According to DFT (PBEsol), Rb_Cs in elpasolite CeNaCs2Cl6 (1-in-8 replacement) has a substitution energy of 0.29 eV. According to SG4, HfNi6Si4 (P-6m2) (remark: doubtful: the average over energy may be far from the value at the Fermi level itself, and can even change the other way) has a density of states within about 0.4 eV of the Fermi level of 0.479 states/eV per atom. At the HSE06 hybrid DFT level, the (11-20) face of SrSbAsO6 (P312) (t_film = 7.7 Å) shows a surface energy of 1.06 J/m². According to DFT (PBEsol), Mo_Hf in Ni9Hf2As (P4/mmm) (1-in-8 replacement) has a substitution energy of 2.27 eV. According to DFT (PBEsol), a neutral Zn-on-Cu antisite (6-fold site) in Cu5ZnO8 (F-43m) (28-atom cell, from the pure elements) (remark: doubtful) has a formation energy of -1.56 eV. At the BEEF-vdW level, a neutral Ge interstitial in Cu2Ge (P4/nmm) (24-atom cell, Cu-rich) (remark: doubtful: it includes the strain energy of another functional's geometry) shows a formation energy of 1.70 eV. At the DFT (PBEsol) level, the (110) face of Rh2V3 (I4/mmm) (t_film = 8.3 Å) shows a density of states within about 0.2 eV of the Fermi level of 1.476 states/eV per atom. According to r2SCAN meta-GGA, a thin (001)-oriented layer of NiScMg (thickness: approx. 8 Å, indexing: ordered cell, substitution: Zn for outermost Mg) has a work function of 3.58 eV. According to r2SCAN meta-GGA, neutral S_Se (site 7 of 7) in ordered ZnS0.125Se0.875 (R3m) (supercell of 48 atoms) has a computed widest gap near the Fermi level of 1.859 eV and a computed gap between filled and empty levels of 1.859 eV. According to DFT (PBEsol), the (010) face of K2HSBr (P21/m) (t_film = 9.6 Å) has a surface energy of 0.22 J/m². According to rMS-RPBEl, the (110) surface of Ta2Mo (I4/mmm) (9.1 Å film) has a work function of 4.53 eV. At the r2SCAN meta-GGA level, Mg_Cd (3-fold site) in Cd4NaAs3 (R-3m) (1-in-16 replacement) shows a substitution energy of -1.03 eV. According to DFT-LDA, neutral Va_Hf (site 1 of 2) in TiHf2GeO8 (Pmmm) (supercell of 36 atoms) (remark: doubtful: the moment doesn't fit the electron count, so bands are partly filled on this k-mesh) has a net spin moment of the cell of 3.689 μB and a largest spin moment on one atom of 0.381 μB. At the r2SCAN meta-GGA level, the (11-20) face of epsilon-ditungsten carbide (t_film = 10.4 Å) shows a mean distance to the nearest neighbour of 2.076 Å, a distance between the film's outermost nuclei of 9.000 Å and a shortest distance between two atoms of 2.036 Å. At the rev-vdW-DF2 level, a nanosheet of BiHfTe (R-3m) (3L) shows a cleavage energy of 0.43 J/m². At the vdW-DF-C09 level, Mg_In in Al3InPAs3 (Pmm2) (1-in-4 replacement) (remark: doubtful: it includes the strain energy of another functional's geometry) shows a substitution energy of 0.05 eV. At the B1WC level, B_Ge in Ba2GeP2 (P21/c) (1-in-8 replacement) (remark: doubtful) shows a computed widest gap near the Fermi level of 0.654 eV and a computed gap between filled and empty levels of 0.654 eV. According to WC, the (0001) surface of Co3Al4 (R-3m) (12.8 Å film) has a work function of 4.49 eV. According to r2SCAN+rVV10, the (110) face of Co3WTi4 (P4/mmm) (t_film = 8.5 Å) has a surface energy of 2.50 J/m². According to r2SCAN+rVV10, a nanosheet of ZnSnSeTe (P63mc) (1-layer-thick film) has a cleavage energy of 0.32 J/m². According to HSE06 hybrid DFT, a neutral Mg vacancy in MgScNi4 (F-43m) (24-atom cell, from the pure elements) (remark: doubtful: it includes the strain energy of another functional's geometry) has a formation energy of 1.97 eV. At the r2SCAN meta-GGA level, neutral N_i in Al3PtTa2 (R-3m) (supercell of 24 atoms) shows a density of states within about 0.4 eV of the Fermi level of 0.351 states/eV per atom. At the DFT (PBEsol) level, the (010) face of Cu2USr2S5 (C2/m) (t_film = 7.8 Å) shows an electron affinity of 3.76 eV. At the vdW-DF-C09 level, a thin (100)-oriented layer of GaSb (gallium antimonide) (around 14 angstroms thick, outermost antimony swapped out for bismuth) shows a density of states within about 0.2 eV of the Fermi level of 0.417 states/eV per atom.